A hole trapped by its own lattice distortion in CdSiP₂ chalcopyrite was studied in r2SCAN (remark: no self-trapped carrier was found), where its stabilisation energy of the self-trapped state equals 0.00 eV.
the (103) orthorhombic RhZn₅ surface (space group Immm) (top layer RhZn₅, then RhZn₅) was studied in r2SCAN, where its isotropic surface stress f (tensile positive) equals 3.1 N/m.
Co incorporated on the Mg sublattice in orthorhombic Mg₂OSe (space group Pmmn) (site 2a at 0.25 0.25 0.17) was studied in r²SCAN with HSE06 band edges, where its 0–0 transition energy for hole capture starting from charge state -1 equals 2.13 eV, its relaxation energy E_rel (hole capture, initial charge -1) equals 0.46 eV, its mean phonon energy Eph for capture of a hole by the -1 charge state equals 43 meV, its lower bound on the HR factor for hole capture at charge -1 equals 10.6, its classical barrier ΔEb for non-radiative hole capture in the -1 charge state equals 1.53 eV and its PL peak position for radiative hole capture by the -1 charge state equals 1.67 eV.
Interstitial Ta in Ta2O5 (space group Cm) was studied in r²SCAN with HSE06 band edges (remark: further charges may be stable), where its emission bandwidth at room temperature for hole capture by a center of charge +3 equals 0.56 eV.
Al incorporated on the Ti sublattice in triclinic Mg₄TiN₄ (space group P-1) was studied in r²SCAN with HSE06 band edges (remark: further charges may be stable), where its full width at half maximum of the emission band at room temperature for electron capture at charge 0 equals 0.50 eV.
Within r2SCAN, an isolated Cu solute atom in hexagonal Zr₅Sb₃S (space group P6₃/mcm) (remark: it replaces S; with a chemical potential of -2.99 eV for the replaced atom) is found to have an E_sol relative to the pure solute element of -0.25 eV.
Sr incorporated on the Cs sublattice in monoclinic CsSbPo₂ (space group P2₁/c) was studied in DD-RSH-CAM, where its donor level (0/+1) above Ev equals 0.84 eV and its donor level (0/+1) below Ec equals 0.00 eV.
Within r²SCAN+rVV10, hexagonal GaS (space group P-6m2) is found to have an out-of-plane distance between a layer's outermost nuclei of 4.58 Å, a layer strain upon isolation from the bulk of 0.0 %, a d_interlayer (bulk) of 7.76 Å and a min. interlayer contact length of 3.79 Å.
A vacancy on the N sublattice in beta-Si₃N₄ (site 2c at 1/3 2/3 0.25, in the growth that favours it most) was studied in r²SCAN with HSE06 band edges (remark: further charges may be stable), where its E_form at the VBM (q = +1) equals 0.68 eV, its E_form at the VBM (q = 0) equals 3.55 eV, its E_form at the VBM (q = -1) equals 6.88 eV, its E_form at the VBM (q = -2) equals 12.20 eV and its E_form at the VBM (q = -3) equals 17.72 eV.
Within r2SCAN, the (010) orthorhombic Zn₃BeO₄ surface (space group Pmn2₁) (top layer Zn₂O₂, then BeO, from the bulk band edges) is found to have an ionization energy of 6.27 eV.
N incorporated on the Te sublattice in hexagonal CdTe was studied in HSE06, where its acceptor level (-1/0) above Ev equals 0.07 eV and its acceptor level (-1/0) below Ec equals 1.54 eV. Measurements on CdTe (F-43m) find a defect level above the valence band of 56 meV (for N, acceptor, Te site, photoluminescence) and a defect level above the valence band of 56 meV, or 0.056 eV (for N, shallow acceptor, Te site).
The (100) surface of Eu2CdAs2 (space group Cmc21) (ending in Eu2CdAs2 over Eu2CdAs2) was studied in r²SCAN+rVV10, where its γ_surf equals 1.14 J m⁻².
A vacancy on the Ga sublattice in orthorhombic CaGa₂S₄ (space group Fddd) (site 32h at 0.09 0.3 0.25) was studied in r²SCAN with HSE06 band edges (remark: further charges may be stable), where its no. of unpaired electrons for defect charge +3 equals 0.00, its no. of unpaired electrons for defect charge +1 equals 0.00, its no. of unpaired electrons for defect charge -1 equals 0.00, its no. of unpaired electrons for defect charge -2 equals 1 and its no. of unpaired electrons for defect charge -3 equals 0.00.
Si incorporated on the Y sublattice complexed with a vacancy on the O sublattice in C-type Y₂O₃ was studied in HSE06 (remark: shallow levels aren't counted), where its upper limit of the stable charge-state range equals 3 e and its lowest stable net charge equals -3 e.
Within r²SCAN+rVV10, the (010) orthorhombic La₃SbS₆ surface (space group Cmc2₁) (top layer Sb, then 2 S, S and 3 La, from the bulk band edges) is found to have an ionization energy of 5.55 eV.
Within HSE06, the (110) surface of Ti3Sn2O10 (space group Cmm2) (ending in 5 O over Ti2Sn3, from the bulk band edges) is found to have an electron affinity of 5.37 eV.
Within HSE06, the (110) monoclinic SrAg₂MnV₂O₈ surface (space group C2/c) (top layer O (out of AgVO₂), then O, AgO, V, AgVO (out of AgVO₂) and O, from the bulk band edges) is found to have an electron affinity of 4.29 eV.
A neutral vacancy on the Zn sublattice in hexagonal ZnSc₄N₂S (space group P-6m2) (Zn-rich) was studied in r2SCAN, where its ΔEf equals 1.15 eV.
The (110) surface of BaSi2O5 (space group Pnma) (ending in O over O and SiO, from the bulk band edges) was studied in r2SCAN, where its ionization energy equals 7.65 eV.
Within r²SCAN+rVV10 with HSE06 band edges, C incorporated on the As sublattice in orthorhombic SiAs₂ (space group Pbam) (site 4h at 0.05 0.89 0.5, in the growth that favours it most) is found to have an E_form at the VBM (q = +1) of 2.82 eV, an E_form at the VBM (q = 0) of 2.25 eV and an E_form at the VBM (q = -1) of 2.56 eV.
Within r²SCAN+rVV10, the (130) orthorhombic BaYAuTeSe₂ surface (space group Cmcm) (top layer Au, then Ba) is found to have a γ_surf of 0.51 J m⁻².
A native Mg interstitial in monoclinic Mg₂ZnS₃ (space group Cc) was studied in r²SCAN with HSE06 band edges (remark: further charges may be stable), where its emission bandwidth at room temperature for hole capture by a center of charge 0 equals 0.47 eV.
F incorporated on the S sublattice in monoclinic MgPSeS₂ (space group C2/m) (in the growth that favours it most) was studied in r²SCAN+rVV10 with HSE06 band edges, where its ΔHf (EF = E_VBM + Eg/2) equals 1.06 eV.
Within r2SCAN, the (100) orthorhombic CaMg₄Au surface (space group Pmma) (top layer Mg, then Mg and Mg and, on the other side, top layer CaMgAu, then Mg) is found to have a surface energy γ̄ (mean of top and bottom surfaces) of 0.89 J m⁻² and an isotropic part of the mean tensile surface stress of 0.4 N/m.